crystal  symmetry  system  method  remark  result
aqueous cleavage of the Si-O bond of Si(OH)2-O in the ring Si(OH)2O(Si(OH)2O) (a cluster model of strained SiO2) by F⁻  -  3 additional explicit water molecules, 1 M etchant, associative mechanism  ωB97M-V/C-PCM//B3LYP-D4  this method missed its lab check  Gibbs free energy of association of the separated reactants into the reactant complex at 25 °C -5.5 kJ mol⁻¹; ΔG of TS1 for Si-F bond formation at 25 °C with respect to the separate reactants 14.6 kJ mol⁻¹; Gibbs energy of the addition intermediate at 25 °C measured from the isolated reactants -48.2 kJ mol⁻¹; ΔG_TS2 relative to the free reactants (Si-O breaking, T = 25 °C) -40.2 kJ mol⁻¹; free energy of the product complex with respect to the isolated reactants at 25 °C -78.0 kJ mol⁻¹
atomic hydrogen adsorbed on molybdenum (110) with (CH3)3CN preadsorbed at 1.7 per nm²  -  supercell area of 1.75 nm²  r²SCAN+rVV10//rev-vdW-DF2  the same calculation in rev-vdW-DF2 missed its lab check on clean surfaces  formation energy relative to H2(g) -0.88 eV
V_O near the a-SiO2/a-InGaZnO4 interface, model 2  -  6.6 Å from interface 1 in a-InGaZnO4, coordinated by 3 Ga and 1 In  r2SCAN  one site in one model; one charge is only metastable; the glass itself may hold the carrier; a nearby site is lower; a lower state of another sort isn't counted; a lower structure may be missing; the same calculation in HSE06 missed its lab check  defect level (+2/+1) above E_V of a-InGaZnO4 1.67 eV
metal–ferroelectric–metal stack (P4mm BaTiO3 (001) film, RuAl (001) electrodes with Ru termination, short-circuited)  -  single-domain BaO-terminated slab, 17 cation layers thick, CsCl-type RuAl constrained to the slab's in-plane lattice, abrupt contacts  LDA on r²SCAN+rVV10 geometries  the same calculation in HSE06 missed its lab check; the electrode is strained by up to 5.9%; carriers spilled into the film in r2SCAN+rVV10, so barriers and fields reflect a pinned band edge, not the interface  electron injection barrier at the electrode from which the polarization points away -0.03 eV; n-type SBH (polarization into the interface) -0.20 eV; hole barrier height for polarization directed away from the interface 1.80 eV; Φ_p (P pointing toward the interface) 1.97 eV
SiCl(CH3)3(ads) → Si(CH3)3(ads) + Cl(ads) on the Ni(111) surface  -  -  rev-vdW-DF2  -  length of the breaking Si-Cl bond in the transition state 2.42 angstrom; magnitude of the imaginary frequency at the transition state in the rigid-slab approximation 124 cm-1; net charge on the adsorbate at the saddle point (Bader partitioning) -0.04 e; zero-point energy correction to the forward activation energy -0.01 eV
bare (0001)-oriented Ru  -  band of the antisymmetric C-H stretch of CH3 bonded to three Ru (one mode per cell) at the reacting site before the step Me* + H* → CH4 (earlier: CH4 dissociates at a bond to H), 1.0 nm² surface cell  r²SCAN+rVV10  not checked against measurements  infrared band strength per cell for out-of-plane polarisation 0.0 km/mol
amorphous In-Ga-Zn-O (In:Ga:Zn = 1:3:2)  -  O atom (bonded to 1 In and 2 Ga; 3.95 Å from the defect) at an O vacancy (charge 0; the missing O was bonded to 1 In, 1 Ga and 1 Zn; nearest metals Ga at 1.4 Å, Zn at 1.6 Å, In at 2.4 Å, Ga at 3.1 Å and In at 3.4 Å)  HSE06 on r²SCAN geometries  such values missed their lab check; a learned potential made the glass  ¹⁷O quadrupolar coupling constant C_Q 5.81 MHz
5-layer stack of WS2 in AbA BcB CbC BcB CbC stacking  -  stacking notation starts at the bottom, capitals mark anions  r²SCAN+rVV10  not checked against measurements  conduction band edge E_c at 0.53 of the Γ–K distance from the zone center, relative to the vacuum level on the upper side -4.099 eV; fraction of the CBM state localized on layer 1 from the bottom 8 %; fraction of the CBM state localized on layer 2 from the bottom 22 %; fraction of the CBM state localized on layer 3 from the bottom 34 %; fraction of the CBM state localized on layer 4 from the bottom 27 %; fraction of the CBM state localized on layer 5 from the bottom 9 %
attack of H3PO4(aq) that breaks the Si–N bond of Si(NHSiH3)2(NH2)-NH2 (a cluster representing silicon nitride)  -  3 additional explicit water molecules, 1 M etchant, associative mechanism  ωB97M-V/C-PCM//B3LYP-D4  this method missed its lab check; the change with temperature is unreliable; ωB97M-V's Si-N barriers are far below those from measured etch rates  lg(k/s⁻¹) per bond from Eyring theory at 80 °C and c(etchant) = 1 mol/L 7.3; lg(k/s⁻¹) per bond from Eyring theory at 160 °C and c(etchant) = 1 mol/L 6.3
zinc-blende AsB  -  F incorporated on the As sublattice (F_As)  r²SCAN with HSE06 band edges  -  ε(0/+1) − E_v 0.64 eV; E_c − ε(0/+1) 1.19 eV; ε(−1/0) − E_v 1.13 eV; E_c − ε(−1/0) 0.69 eV
amorphous In-Zn oxide (In:Zn = 1:2)  -  O atom (neighbours Zn at 1.91 Å (which has 4 O), In at 2.20 Å (5 O), In at 2.21 Å (6 O), In at 2.26 Å (4 O); 1.77 Å from the defect) at an O vacancy (charge +1; the missing O was bonded to 1 In and 3 Zn; nearest metals Zn at 1.7 Å, In at 1.8 Å, Zn at 2.2 Å, Zn at 2.7 Å and In at 3.2 Å)  HSE06 on r²SCAN geometries  not checked against measurements; a learned potential made the glass; it may ionize in a larger cell; this form is never the stable one in HSE06  ¹⁷O isotropic hfcc -109 MHz; smallest-magnitude ¹⁷O A-tensor principal component -100 MHz; ¹⁷O hyperfine principal value (intermediate in magnitude) -100 MHz; largest-magnitude principal component of the oxygen-17 hyperfine interaction -129 MHz
the gas-phase dissociation MePO3H2 → PO(OH)2 + CH3  -  parent molecule: methylphosphonic acid  ωB97M-V//ωB97X-D3(BJ)  not checked against measurements  bond dissociation energy at 0 K 4.01 eV
amorphous oxide of In and Ga in the atomic ratio 2:1  -  O atom (neighbours Ga at 2.02 Å (which has 5 O), In at 2.05 Å (4 O), In at 2.10 Å (5 O); 2.67 Å from the defect) at an O vacancy (charge +1; the missing O was bonded to 4 In; nearest metals In at 1.9 Å, In at 2.1 Å, In at 2.3 Å, In at 2.5 Å and Ga at 3.4 Å)  HSE06 on r²SCAN geometries  a learned potential made the glass; it may ionize in a larger cell; this form is never the stable one in HSE06  l = 0 component of the spin population in the atom's PAW augmentation sphere 0.007 electrons; atomic p spin population (PAW sphere) 0.070 electrons
isolated neutral F–Ir diatomic system  -  head-on approach along the lowest potential curve found, at the stated c.m. energy  scalar-relativistic MP2  not checked against measurements  minimum approach distance at an energy of 1000 eV 0.503 angstrom; minimum approach distance at an energy of 3000 eV 0.3431 angstrom
the reaction Ti(NH2)I4* → TiI4* + NH2* on N/Ti-terminated TiN(100)  -  -  optB88-vdW//rev-vdW-DF2  this method puts whole depositions too far uphill; an adsorbed state has a lower form, perhaps behind a barrier  reaction energy E_rxn, non-interacting separate adsorbates 1.73 eV
dissociative electron capture by gaseous MnF3 to give MnF2⁻ and atomic fluorine  -  -  PBE0-D3(BJ)//ωB97X-D3(BJ)  not checked against measurements  thermochemical threshold at 0 K 2.12 eV
Si2CN4  Aea2  interstitial Al, with the pure elements as reservoirs  rev-vdW-DF2 with HSE06 band edges  a lower state may be missing; not checked against measurements  defect formation energy at mid-gap 1.76 eV; q minimizing the formation energy E_f(q) at E_F = E_g/2 above the VBM 0.00 e
amorphous TiO2 with 4.1×10¹⁴ OH/cm²  -  reaction O-H* + Ru(acac)3 → O-Ru(acac)2* + Hacac (Ru(acac)3 = tris(acetylacetonato)ruthenium), surface cell area 1.46 nm²  r²SCAN+rVV10  one patch of a glass that a learned potential made  newly formed Ru-O bond length in the product 1.94 angstrom
elementary step MoOBr3* + * → MoOBr2* + Br* on tetragonal MoSi2(112) with Si termination  -  -  rev-vdW-DF2  -  length of the breaking Mo-Br bond in the transition state 2.89 angstrom; magnitude of the imaginary frequency at the transition state in the rigid-slab approximation 32 cm-1; net charge on the adsorbate at the saddle point (Bader partitioning) -2.04 e; zero-point energy correction to the forward activation energy 0.01 eV
amorphous In-Ga-Zn oxide (In:Ga:Zn = 1:1:2)  -  In atom (neighbours O at 2.09, 2.13, 2.22, 2.22, 2.26 and 2.26 Å; nearest metal Zn at 3.13 Å), defect-free, quenched sample 2  LAK ΔSCF on r²SCAN geometries  not checked against measurements; a learned potential made the glass  In 3d BE shift vs. mean In BE of the defect-free film -0.28 eV
an isolated pair of neutral He and Ga atoms  -  lowest electronic state found, relative to the separate atoms  scalar-relativistic ωB97M-V  not checked against measurements  E_int at R = 0.07 Å 7601.0 eV; E_int at R = 0.1 Å 4461.5 eV; E_int at R = 0.125 Å 3120.5 eV; E_int at R = 0.15 Å 2281.8 eV; E_int at R = 0.2 Å 1313.6 eV; E_int at R = 0.25 Å 807.2 eV
gas-phase reaction TiCl4 + H2O → TiCl3(OH) + HCl  -  -  PBE0-D3(BJ)  -  size of the imaginary frequency along the reaction coordinate at the transition state 745 cm-1; O-H distance of the breaking bond at the TS 1.296 angstrom; Ti-Cl distance of the breaking bond at the TS 2.699 angstrom; Cl-H distance of the forming bond at the TS 1.459 angstrom; Ti-O distance of the forming bond at the TS 1.900 angstrom
the aqueous cleavage of the Si-O bond of SiH(OH)2-OSiH3 (a cluster model of hydrogen silsesquioxane) by HF with H3O⁺  -  3 further explicit waters, etchant at 1 mol/L, its parts already together, associative path  LC-ωPBE-D3(BJ)/SMD//B3LYP-D4  this method missed its lab check  Gibbs free energy of association of the separated reactants into the reactant complex at 25 °C 31.3 kJ mol⁻¹; G_rel of the Si–F bond-forming, H-transfer transition state TS1 (25 °C, zero at separated reactants) 64.6 kJ mol⁻¹; free-energy difference at 25 °C (first intermediate, an adduct, minus separated reactants) 43.9 kJ mol⁻¹; G_rel of the 2nd TS (H transfer, 25 °C, reference: reactants at infinite separation) 47.8 kJ mol⁻¹; G_rel of intermediate 2 (adduct, 25 °C, reference: reactants at infinite separation) 41.2 kJ mol⁻¹; free energy of the product complex with respect to the isolated reactants at 25 °C 17.9 kJ mol⁻¹
w-Al0.67Sc0.33N:Y with Y at 8.33% of cation sites  -  (0001) thin film, in-plane biaxial strain +3%, one Al28Sc16Y4N48 quasirandom supercell, homogeneous ferroelectric switching along the path through the planar h-BN-like configuration  r²SCAN+rVV10  this method missed its lab check; real films switch at far lower fields  intrinsic coercive field for forward switching, from the steepest slope of the energy path 10.1 MV/cm; intrinsic coercive field for backward switching, from the steepest slope of the energy path 10.2 MV/cm